Al₄Cu₂W₃ (space group C2/m) | DFT-r2SCAN | average distance from the W site to its 14 nearest neighbors 2.800 Å